| Crystal | Space group | Case | Theory | Remark | Result |
|---|---|---|---|---|---|
| Rh(111) with adsorbed CH3N(CH)NH2 | - | - | rev-vdW-DF2 | this method missed its lab check | formation energy referenced to gas-phase CH4, NH3 and H2 2.40 eV |
| gaseous ZrCl(OMe) | - | name: chloro(methoxo)zirconium | ωB97X-D3(BJ) | a ground state's spin is unsure | Zr-Cl internuclear distance 2.385 angstrom; Zr-O internuclear distance 1.910 angstrom; chlorine–zirconium–oxygen angle 144 ° |
| Ru2Si3 | Pbcn | - | r²SCAN+rVV10//rev-vdW-DF2 | not checked against measurements | temperature-dependent free energy of formation evaluated at 200 °C in the harmonic approximation -0.629 eV/atom; temperature-dependent free energy of formation evaluated at 300 °C in the harmonic approximation -0.628 eV/atom; temperature-dependent free energy of formation evaluated at 400 °C in the harmonic approximation -0.628 eV/atom |
| [BiCl4(H2O)2]⁻ + Cl⁻ = [BiCl5(H2O)]²⁻ + H2O (aqueous) | - | - | ωB97M-V/C-PCM//B3LYP-D4 with no outer waters | the same calculation in ωB97M-V/SMD missed its lab check | log10 K_assoc at T = 25 °C 4.1 |
| polar dissociation of an isolated SeO2Cl molecule to SeO2⁺ and Cl⁻ by electron impact | - | - | PBE0-D3(BJ)//ωB97X-D3(BJ) | not checked against measurements | thermochemical threshold Eth(0 K) 8.86 eV |
| a-InGaZnO4 (cooling rate 3 K/ps) | - | O atom (bonded to 2 In and 2 Ga at 1.88 to 2.42 Å), defect-free, melt-quenched sample 4 | DFT (r2SCAN) | such values missed their lab check; a learned potential made the glass; the sign means little, as η is near 1 | ¹⁷O quadrupole coupling C_Q (eQV_zz/h) -3.80 MHz; asymmetry ηQ of the quadrupole coupling tensor 0.95 |
| amorphous SiO2 with 4.1 OH per nm² | - | reaction O-H* + MoF6 → O-MoF5* + HF at a full inhibitor layer of acetylacetone (enol) (bound by Hacac → C5H7O2* + H*; 0.7 per nm²), 1.45 nm² cell | r²SCAN+rVV10 | not checked against measurements; one patch of a glass that a learned potential made; the slab has a lower form | transition-state energy relative to the separated reactants -0.14 eV; activation barrier from the adsorbed state 0.59 eV; energy change of reaction from isolated reactants to adsorbed products -0.62 eV; reaction energy including product desorption, relative to the separated reactants -0.12 eV |
| a-In-Ga-Zn-O (In:Ga:Zn = 10:1:1) containing an H_i defect | - | no. of sampled sites that can trap electrons: 28, Fermi level position: CBM | hybrid DFT (HSE06) | a learned potential made the glass | fraction of sites with stable charge state +1 100 % |
| C6H6(a) + O(a) → cyclo[CCHCHCHCHCH](a) + OH(a) step on the Ru(10-15) slab | - | - | RPBE//rev-vdW-DF2 | not checked against measurements | reaction energy with each species adsorbed separately 0.36 eV |
| gaseous MoH2Cl4 | - | name: tetrachlorodihydridomolybdenum | ωB97X-D3(BJ) | the neutral has a lower form | maximum Cl–Mo–H valence angle 137 °; ∠H–Mo–H 57 ° |
| imidazole adsorbed on bare Mo(110) | - | coverage 0.89 per nm², intact | r²SCAN+rVV10 | this method missed its lab check | adsorption energy E_ads (negative = exothermic) -2.57 eV |
| bare TiN(100) surface | - | ordered monolayer of the alkyne C10H18 (R-C≡CH → RCC* + ½ H2, R = octyl) | optB88-vdW on rev-vdW-DF2 geometries | this kind of calculation missed its lab check | grafting density giving the lowest per-molecule energy (of 3.2, 3.74 and 4.48) 4.48 molecules/nm² |
| Al(C2H5)F2 adsorbed on Al-terminated γ-TiAl(110) | - | - | optB88-vdW//rev-vdW-DF2 | the same calculation in rev-vdW-DF2 missed its lab check | E_ads (negative if bound) -2.01 eV; formation energy w.r.t. Al(s) + CH4(g) + HF(g) + H2(g) -3.56 eV |
| rutile TiO2 with 5 Hf for Ti in 8 formula units | - | one quasi-random cell, stress-free, space group Imm2 | DFT-PBEsol | not checked against measurements | minimum Γ-point optical phonon wavenumber (24-atom cell, without LO/TO splitting) 58 cm-1; highest zone-centre optical phonon frequency in the 24-atom cell without LO-TO splitting 808 cm-1 |
| reaction cyclo[C(CH3)(SiH3)CHCHCHCH]* → (MeCp)* + SiH3* on Sc/Si-terminated ScSi(010) (axes c < a < b) | - | - | rev-vdW-DF2 | the program warned about an electronic state; it probably has a faster way to split | transition-state C–Si bond length for the bond being broken 2.53 angstrom; ν‡ (magnitude of the imaginary frequency, fixed slab) 177 cm-1; Q_ads^TS (Bader, net) -1.22 e; ZPVE correction to the forward barrier height -0.03 eV |
| polar orthorhombic (Pca21) HfO2 with Sr on 3.12% of the cation sites and compensating vacancies on 1.56% of the O sites | - | (001) film at 0% biaxial strain, one quasi-random Hf31SrO63 cell | DFT (LDA) | not checked against measurements | tr(ε^S)/3 (static, relative) 21.2; κ along the surface normal of the film (static, fixed strain) 21.6; average high-frequency dielectric constant ε∞ 5.10; static relative permittivity εr along the long axis a at constant strain 19.1; static dielectric tensor component ε22 at constant strain 22.8; static dielectric constant parallel to the polarization axis c at constant strain 21.6 |
| Ca/Zr co-doped zinc-blende GaN (12.5% Ca and 12.5% Zr, as fractions of cation sites) | - | relaxed lattice parameters and positions (zero stress), one Ga36Ca6Zr6N48 SQS, no configurational averaging | r²SCAN+rVV10 | not checked against measurements; sensitive to the k-mesh or electronic state | total energy relative to the wurtzite structure 40.3 meV per formula unit |
| 4H-SiC | P63mc | Mg on Si's site next to interstitial H, 4H polytype, charge +1, spin 1, on the quasi-cubic site of Si, about Cs symmetry, nucleus: Si with 4 C at 1.86 to 1.88 Å, 1.86 Å from the atom with the most spin, mean of 2 alike | r²SCAN on HSE06 geometries | the isotropic part lacks core polarization | ²⁹Si a_iso 11.2 MHz; ²⁹Si anisotropic HFCC A_aniso (A∥ = A_iso + 2A_aniso) -0.54 MHz |
| gaseous InMe(NCO) | - | name: (isocyanato)(methyl)indium | B2GP-PLYP-D3(BJ)//ωB97X-D3(BJ) | not checked against measurements | first vertical ionization energy 7.93 eV; adiabatic IP 6.95 eV; E(neutral) − E(anion) with both at the neutral equilibrium geometry 1.78 eV; electron affinity E(optimized neutral) − E(optimized anion) 2.24 eV; vertical photodetachment energy of the anion 2.51 eV |
| amorphous oxide of Ga and Zn in the atomic ratio 2:1 | - | nearest metal to an H on metal at interstitial H (charge -1) | LAK on r²SCAN geometries | such values missed their lab check; a learned potential made the glass; most sites include a lasting rearrangement of the glass; most sites probably have a lower form | mean absolute ⁷¹Ga quadrupolar coupling constant C_Q over 4 sites where that atom is Ga 15.5 MHz; ⁷¹Ga nuclear quadrupole coupling constant C_Q (smallest absolute value, 4 sites with Ga in that position) 9.6 MHz; greatest absolute value of e²qQ/h (C_Q) for ⁷¹Ga among 4 such sites occupied by gallium 27.0 MHz; 1σ spread of the ⁷¹Ga NQCC (C_Q, absolute value) across 4 Ga-occupied sites 7.8 MHz |
| SiBrI3 on Si-terminated tetragonal WSi2(112) | - | - | RPBE//rev-vdW-DF2 | the same calculation in rev-vdW-DF2 missed its lab check on binding energies; an adsorbate has partly split; some starts fell apart, so it may be short-lived | harmonic Gibbs free energy of adsorption at 10 Pa and 200 °C 0.48 eV; harmonic Gibbs free energy of adsorption at 10 Pa and 300 °C 0.73 eV; harmonic Gibbs free energy of adsorption at 10 Pa and 400 °C 0.98 eV |
| elementary step Ti(CH3)Cl* + * → Ti(CH3)* + Cl* on C54-TiSi2(111) with Si termination | - | - | rev-vdW-DF2 | - | transition-state Ti–Cl bond length for the bond being broken 3.42 angstrom; ν‡ (magnitude of the imaginary frequency, fixed slab) 103 cm-1; Q_ads^TS (Bader, net) 0.27 e; ZPVE correction to the forward barrier height -0.07 eV |
| bare (111)-oriented copper surface | - | ordered monolayer of the alkyne C10H18 (R-C≡CH → RCC* + ½ H2, R = octyl), 4.55 × 10¹⁴ molecules/cm², 1 per cell | rev-vdW-DF2 | this kind of calculation missed its lab check; such tilts were far too large | off-normal tilt of the molecular chains 42 ° |
| Hf-substituted perovskite SrTiO3 (1 Hf on Ti sites per 4 formula units) | - | biaxially strained (110) film, ε = -2%, space group P1 | r²SCAN+rVV10 | not checked against measurements; for one orientation of the dopants | effective number of neighbours coordinating hafnium 6; largest Hf displacement magnitude u_max from ideal positions 0.02 angstrom; average distance from Ti to its bonded neighbors 1.941 angstrom; shortest Ti bond length 1.886 angstrom; effective number of neighbours coordinating titanium 5.8; largest Ti displacement magnitude u_max from ideal positions 0.10 angstrom |